Computed values

Task: estimate the DFT-r2SCAN result for Ni3Cu2Ge2 (R-3m, #166).
Answer: width of the photon-energy range with hyperbolic dispersion 0.00 eV and mean imaginary dielectric constant ε₂ due to interband transitions at wavelengths of 800 to 2500 nm 27

Task: estimate the DFT-r2SCAN result for CaIr2Ga5 (Immm, #71).
Answer: width of the photon-energy range with hyperbolic dispersion 0.00 eV and mean imaginary dielectric constant ε₂ due to interband transitions at wavelengths of 800 to 2500 nm 36

Task: estimate the DFT-r2SCAN result for Ba2Pd4GaSn3 (P-4m2, #115).
Answer: width of the photon-energy range with hyperbolic dispersion 0.00 eV and mean imaginary dielectric constant ε₂ due to interband transitions at wavelengths of 800 to 2500 nm 38

Q: What does DFT-r2SCAN give for CaZn6Si2 (P4/mmm, #123)?
A: The width of the photon-energy range with hyperbolic dispersion is 0.00 eV and the mean imaginary dielectric constant ε₂ due to interband transitions at wavelengths of 800 to 2500 nm is 39.

Task: estimate the DFT-r2SCAN result for ThSc4Mg3 (P4/mmm, #123).
Answer: width of the photon-energy range with hyperbolic dispersion 0.00 eV and mean imaginary dielectric constant ε₂ due to interband transitions at wavelengths of 800 to 2500 nm 39

Task: estimate the DFT-r2SCAN result for PtCuSb4 (P2_1/c, #14).
Answer: width of the photon-energy range with hyperbolic dispersion 0.00 eV and mean imaginary dielectric constant ε₂ due to interband transitions at wavelengths of 800 to 2500 nm 37

Task: estimate the DFT-r2SCAN result for ScZnSb2 (Cm, #8).
Answer: width of the photon-energy range with hyperbolic dispersion 0.00 eV and mean imaginary dielectric constant ε₂ due to interband transitions at wavelengths of 800 to 2500 nm 31

Task: estimate the DFT-r2SCAN result for Ca3Mg2In4 (C2/m).
Answer: width of the photon-energy range with hyperbolic dispersion 0.00 eV and mean imaginary dielectric constant ε₂ due to interband transitions at wavelengths of 800 to 2500 nm 34

Task: estimate the DFT-r2SCAN result for La3Ag4Al4 (Immm).
Answer: width of the photon-energy range with hyperbolic dispersion 0.00 eV and mean imaginary dielectric constant ε₂ due to interband transitions at wavelengths of 800 to 2500 nm 34

Task: estimate the r2SCAN+rVV10 result for SrSn6Bi2 (C2/m, #12).
Answer: width of the photon-energy range with hyperbolic dispersion 0.00 eV and mean imaginary dielectric constant ε₂ due to interband transitions at wavelengths of 800 to 2500 nm 57

Q: What does DFT-r2SCAN give for Mg2Pt3In (Cmmm, #65)?
A: The width of the photon-energy range with hyperbolic dispersion is 0.00 eV and the mean imaginary dielectric constant ε₂ due to interband transitions at wavelengths of 800 to 2500 nm is 23.

Q: What does DFT-r2SCAN give for BaMg9Al2 (I4_1/amd, #141)?
A: The width of the photon-energy range with hyperbolic dispersion is 0.00 eV and the mean imaginary dielectric constant ε₂ due to interband transitions at wavelengths of 800 to 2500 nm is 65.

Q: What does DFT-r2SCAN give for SrPd2GaSn (P4/nmm, #129)?
A: The width of the photon-energy range with hyperbolic dispersion is 0.00 eV and the mean imaginary dielectric constant ε₂ due to interband transitions at wavelengths of 800 to 2500 nm is 35.

Q: What does DFT-r2SCAN give for BaNi2SbAs (P4/nmm, #129)?
A: The width of the photon-energy range with hyperbolic dispersion is 0.00 eV and the mean imaginary dielectric constant ε₂ due to interband transitions at wavelengths of 800 to 2500 nm is 24.

Task: estimate the DFT-r2SCAN result for Zr2Ru (P4/mmm, #123).
Answer: width of the photon-energy range with hyperbolic dispersion 0.00 eV and mean imaginary dielectric constant ε₂ due to interband transitions at wavelengths of 800 to 2500 nm 43

Task: estimate the DFT-r2SCAN result for PdPt14Sb (Cmmm, #65).
Answer: width of the photon-energy range with hyperbolic dispersion 0.00 eV and mean imaginary dielectric constant ε₂ due to interband transitions at wavelengths of 800 to 2500 nm 51